DFT results

Task: estimate the harmonic transition-state theory on RPBE//rev-vdW-DF2 result for the reaction NH* + O* → OH* + N* on Rh(100).
Answer: log10 of the site-normalized forward rate constant in s⁻¹ at unit coverages, 200 °C 3.0, log10 of the site-normalized forward rate constant in s⁻¹ at unit coverages, 300 °C 4.6, log10 of the site-normalized forward rate constant in s⁻¹ at unit coverages, 400 °C 5.7 and base-10 logarithm of the per-site reverse rate constant in s⁻¹ at 300 °C and unit coverages 4.8

Q: What does harmonic transition-state theory on r2SCAN+rVV10//rev-vdW-DF2 give for the reaction Ru(chd)(CO)3* → Ru(chd)(CO)2* + CO* on Ru(10-15) precovered with 5.9 NH per nm² (1.69 nm² cell, chd: 1,3-cyclohexadiene) (remark: the same calculation in rev-vdW-DF2 missed its lab check on clean surfaces' barriers; the layer rearranges into a higher form than its reference, and a lower one may exist; an adsorbed state may be short-lived; the search may have missed a lower arrangement of the layer; may be too fast, as any rise to the separated fragments isn't counted)?
A: The log10 k_fwd (s⁻¹) at 200 °C is 11.5, the log10 k_fwd (s⁻¹) at 300 °C is 11.9 and the log10 k_fwd (s⁻¹) at 400 °C is 12.1.

Q: What does harmonic transition-state theory on RPBE//rev-vdW-DF2 give for the reaction MoO2Br2* → MoOBr2* + O* on Mo(110) precovered with 23.2 B per nm² (1.12 nm² cell) (remark: a ligand has nearly left the adsorbed molecule; may be too fast, as any rise to the separated fragments isn't counted)?
A: The log10 k_fwd (s⁻¹) at 200 °C is 11.0, the log10 k_fwd (s⁻¹) at 300 °C is 11.3 and the log10 k_fwd (s⁻¹) at 400 °C is 11.5.

Task: estimate the harmonic transition-state theory on rev-vdW-DF2 result for Ta(CH₃O)₅(NH₂)* → Ta(CH₃O)₅* + NH₂* on the N-terminated ε-TaN(101̄1) surface (remark: this method missed its lab check on barriers).
Answer: log10 k_fwd (s⁻¹) at 200 °C 9.8, log10 k_fwd (s⁻¹) at 300 °C 10.4, log10 k_fwd (s⁻¹) at 400 °C 10.8 and base-10 logarithm of the per-site reverse rate constant in s⁻¹ at 300 °C and unit coverages -9.6

Task: estimate the harmonic transition-state theory on optB88-vdW//rev-vdW-DF2 result for CoH(PF₃)(a) → CoH(a) + PF₃(a), CoSi₂(110), Co/Si termination (remark: the same calculation in rev-vdW-DF2 missed its lab check on barriers).
Answer: log10 k_fwd (s⁻¹) at 200 °C 8.1, log10 k_fwd (s⁻¹) at 300 °C 8.9, log10 k_fwd (s⁻¹) at 400 °C 9.5 and base-10 logarithm of the per-site reverse rate constant in s⁻¹ at 300 °C and unit coverages 2.0

Q: What does harmonic transition-state theory on r2SCAN+rVV10//rev-vdW-DF2 give for the reaction Ni(CH2CHCH2)(Cp)* → Ni(CH2CHCH)(Cp)* + H* on Si-terminated NiSi2(111) precovered with 5.2 I per nm² (1.15 nm² cell) (remark: the same calculation in rev-vdW-DF2 missed its lab check on clean surfaces' barriers; the barrier may be too high, as the path starts above the reactants' lowest state; the barrier may be too low, as DFT didn't follow the whole path; may be too fast, as any rise to the separated fragments isn't counted)?
A: The log10 k_fwd (s⁻¹) at 200 °C is 5.8, the log10 k_fwd (s⁻¹) at 300 °C is 7.0 and the log10 k_fwd (s⁻¹) at 400 °C is 7.8.

Q: What does harmonic transition-state theory on optB88-vdW//rev-vdW-DF2 give for CH₃NC(CH₃)NCH(ads) → CH₃NC(CH₃)N(ads) + CH(ads) on NiAl(100) with Al termination (remark: the same calculation in rev-vdW-DF2 missed its lab check on barriers)?
A: The log10 k_fwd (s⁻¹) at 200 °C is 7.0, the log10 k_fwd (s⁻¹) at 300 °C is 8.0, the log10 k_fwd (s⁻¹) at 400 °C is 8.7 and the base-10 logarithm of the per-site reverse rate constant in s⁻¹ at 300 °C and unit coverages is -4.4.

Task: estimate the harmonic transition-state theory on r2SCAN+rVV10//rev-vdW-DF2 result for hfac* + NH₃* → Hhfac* + NH₂* on Ir(100) (Hhfac: hexafluoroacetylacetone (enol), hfac: hexafluoroacetylacetonate) (remark: the same calculation in rev-vdW-DF2 missed its lab check on barriers; a lower minimum lies just before the saddle).
Answer: log10 of the site-normalized forward rate constant in s⁻¹ at unit coverages, 200 °C 2.5, log10 of the site-normalized forward rate constant in s⁻¹ at unit coverages, 300 °C 4.1 and log10 of the site-normalized forward rate constant in s⁻¹ at unit coverages, 400 °C 5.3

Task: estimate the harmonic transition-state theory on r2SCAN+rVV10//rev-vdW-DF2 result for RuH(PF₃)₄(a) → RuH(PF₃)₃(a) + PF₃(a), RuAl(110), Al/Ru termination (remark: the same calculation in rev-vdW-DF2 missed its lab check on barriers; a lower path, on which other bonds change too, may exist; the slab's lower magnetic state isn't used).
Answer: log10 k_fwd (s⁻¹) at 200 °C 9.2, log10 k_fwd (s⁻¹) at 300 °C 10.0, log10 k_fwd (s⁻¹) at 400 °C 10.6 and base-10 logarithm of the per-site reverse rate constant in s⁻¹ at 300 °C and unit coverages 0.7

Q: What does harmonic transition-state theory on optB88-vdW//rev-vdW-DF2 give for the reaction ZrCp2Cl2* + AlCl3* → ZrCp2Cl* + AlCl4* on Al-terminated D023-ZrAl3(110) (remark: the same calculation in rev-vdW-DF2 missed its lab check on barriers; a lower minimum lies just before the saddle; only an estimate, as no saddle converged; further bonds break past the saddle)?
A: The log10 of the site-normalized forward rate constant in s⁻¹ at unit coverages, 200 °C is 7.6, the log10 of the site-normalized forward rate constant in s⁻¹ at unit coverages, 300 °C is 8.4 and the log10 of the site-normalized forward rate constant in s⁻¹ at unit coverages, 400 °C is 9.0.

Task: estimate the harmonic transition-state theory on rev-vdW-DF2 result for the H-transfer step from adsorbed CH₃C(CH₂)(CH₃)NH₂ to the Pt(111) surface, CH₃C(CH₂)(CH₃)NH₂* → CH₃C(CH₂)₂NH₂* + H* (remark: this method missed its lab check on barriers).
Answer: log10 k_fwd (s⁻¹) at 200 °C 6.4, log10 k_fwd (s⁻¹) at 300 °C 7.4, log10 k_fwd (s⁻¹) at 400 °C 8.2 and base-10 logarithm of the per-site reverse rate constant in s⁻¹ at 300 °C and unit coverages 4.3

Task: estimate the harmonic transition-state theory on r2SCAN+rVV10//rev-vdW-DF2 result for the reaction HfH(NH2)CpCl* → Hf(NH2)CpCl* + H* on Hf/N-terminated HfN(100) (remark: the same calculation in rev-vdW-DF2 missed its lab check on barriers).
Answer: log10 k_fwd (s⁻¹) at 200 °C 3.4, log10 k_fwd (s⁻¹) at 300 °C 5.2, log10 k_fwd (s⁻¹) at 400 °C 6.4 and base-10 logarithm of the per-site reverse rate constant in s⁻¹ at 300 °C and unit coverages 10.3

Q: What does harmonic transition-state theory on r2SCAN+rVV10//rev-vdW-DF2 give for the reaction Cu(hfac)(cod)* → Cu(cyclo[CH2CH2CHCHCH2CHCHCH])(hfac)* + H* on Al-terminated θ-CuAl2(001) precovered with 15.9 Al per nm² (1.83 nm² cell, cod: 1,5-cyclooctadiene, hfac: hexafluoroacetylacetonate) (remark: the same calculation in rev-vdW-DF2 missed its lab check on clean surfaces' barriers; the surface itself rearranges; may be too fast, as any rise to the separated fragments isn't counted)?
A: The log10 k_fwd (s⁻¹) at 200 °C is -2.6, the log10 k_fwd (s⁻¹) at 300 °C is 0.2 and the log10 k_fwd (s⁻¹) at 400 °C is 2.2.

Task: estimate the harmonic transition-state theory on rev-vdW-DF2 result for surface Co(CH₂CHCH₂)(CO)₃ splitting into Co(CH₂CHCH₂)(CO)₂ and CO, all adsorbed, on Co/Si-terminated CoSi(100) precovered with 6.4 Cl per nm² (A = 1.56 nm²) (remark: this method missed its lab check on clean surfaces' barriers; the surface itself rearranges; the layer rearranges into a higher form than its reference, and a lower one may exist; the barrier may be too high, as the path starts above the reactants' lowest state; the saddle has no imaginary mode on a rigid slab; may be too fast, as any rise to the separated fragments isn't counted).
Answer: log10 k_fwd (s⁻¹) at 200 °C 2.0, log10 k_fwd (s⁻¹) at 300 °C 4.0 and log10 k_fwd (s⁻¹) at 400 °C 5.4

Q: What does harmonic transition-state theory on rev-vdW-DF2 give for the reaction Ni(PF3)* → Ni* + PF3* on Al-terminated Ni2Al3(10-11) (remark: this method missed its lab check on barriers; the barrier may be too low, as DFT didn't follow the whole path; an earlier saddle may be higher)?
A: The log10 k_fwd (s⁻¹) at 200 °C is 3.2, the log10 k_fwd (s⁻¹) at 300 °C is 4.9 and the log10 k_fwd (s⁻¹) at 400 °C is 6.1.

Q: What does harmonic transition-state theory on optB88-vdW//rev-vdW-DF2 give for the reaction Hf(CH3O)(CH3)* → Hf(CH3)* + CH3O* on Si-terminated HfSi(210) (axes b < c < a) (remark: the same calculation in rev-vdW-DF2 missed its lab check on barriers)?
A: The log10 k_fwd (s⁻¹) at 200 °C is -3.1, the log10 k_fwd (s⁻¹) at 300 °C is -0.3, the log10 k_fwd (s⁻¹) at 400 °C is 1.7 and the base-10 logarithm of the per-site reverse rate constant in s⁻¹ at 300 °C and unit coverages is 8.0.